{"formula": "*CHCHO → *CHCO + *H over Ir(100)", "xc": "optB88-vdW//rev-vdW-DF2", "remark": "not checked against measurements", "ΔE_r (each adsorbed species calculated separately) [eV]": -0.16}
{"formula": "2H-WSe2", "case": "nearest-neighbor P_Se–N_Se pair, 2H polytype, at the measured lattice, charge 0, C1 symmetry, local vibrational mode: the 7th highest of 7, mostly of atoms other than the defect's N and P, in a phonon gap", "xc": "r2SCAN", "squared amplitude of the normalized mass-weighted eigenvector on a W atom 1.99 Å from the defect N": 0.23, "squared amplitude of the normalized mass-weighted eigenvector on a W atom 1.98 Å from the defect N": 0.23, "squared amplitude of the normalized mass-weighted eigenvector on a W atom 2.02 Å from the defect N": 0.17}
{"formula": "Si(100)-p(2×2) with tilted dimers and no adsorbates", "case": "reaction Ti(NMe2)4 → Ti(NMe2)3* + NMe2* (dissociative adsorption), lateral cell area of 1.18 nm²", "xc": "r2SCAN+rVV10", "ZPE shift of the initial-state adsorption energy (before reaction) [eV]": 0.02}
{"formula": "amorphous SiO2 surface with 4.1 OH groups per nm²", "case": "loss peak (mostly the O-H stretch of hydrogen-bonded OH bonded to Si) in the infrared difference spectrum (after less before, reacting groups only, field normal to the surface, 20 cm-1 line width) of the step O-H* + (O)2MoCl3* → (O)3MoCl2* + HCl (earlier: MoCl5 binds at O-H and loses Cl as HCl, then the grafted group loses Cl as HCl to another O-H), A_cell = 1.5 nm²", "xc": "r2SCAN+rVV10", "remark": "such values missed their lab check in r2SCAN+rVV10; one small patch, and a learned potential made the glass; noisy force constants; the product may have lower forms", "harmonic frequency [1/cm]": 3620}
{"formula": "Mo", "sg": "Im-3m", "case": "ordered alloy formed by replacing 1 out of every 16 Mo atoms with S, neutral Mo15S supercell, space group P4mm, uniaxial tension along [100], all other stress components relaxed", "xc": "r2SCAN", "remark": "the cell distorts with no load, and only one orientation of that was followed", "transverse strain ε_⊥ orthogonal to [010] and the load under an applied tensile strain of 1% [%]": -0.2, "transverse strain ε_⊥ orthogonal to [010] and the load under an applied tensile strain of 2.5% [%]": -0.6, "transverse strain ε_⊥ orthogonal to [010] and the load under an applied tensile strain of 5% [%]": -1.2, "transverse strain ε_⊥ orthogonal to [010] and the load under an applied tensile strain of 7.5% [%]": -1.7, "transverse strain ε_⊥ orthogonal to [010] and the load under an applied tensile strain of 10% [%]": -2.3, "transverse strain ε_⊥ orthogonal to [010] and the load under an applied tensile strain of 12.5% [%]": -2.9}
{"formula": "H2O2(ad) → OOH(ad) + H(ad) on Cp/Rh(111) (Cp precoverage 1.9 × 10¹⁴ cm⁻²)", "case": "lateral cell area: 1.57 nm²", "xc": "optB88-vdW//rev-vdW-DF2", "remark": "the same calculation in rev-vdW-DF2 missed its lab check on clean surfaces' barriers; any barrier to entering the layer is left out; a reactant or product has no intact minimum; further bonds break past the saddle", "E_a,app (from the gas-phase reactant) [eV]": -0.20}
{"formula": "CH3CH(CH3)CH3 on Al/Cu-terminated θ-CuAl2(101)", "xc": "rev-vdW-DF2", "remark": "this method missed its lab check on binding energies", "Gibbs free energy change on adsorption (harmonic) at 200 °C and 10 Pa [eV]": 0.74, "Gibbs free energy change on adsorption (harmonic) at 300 °C and 10 Pa [eV]": 0.96, "Gibbs free energy change on adsorption (harmonic) at 400 °C and 10 Pa [eV]": 1.17}
{"formula": "gaseous W(CO)5(SMe2)⁻", "case": "doublet, in loosely held pieces, anion of: pentacarbonyl(dimethyl sulfide)tungsten", "xc": "ωB97X-D3(BJ)", "W-C distance (min.) [angstrom]": 1.950, "distance between the tungsten and sulfur atoms [angstrom]": 5.165}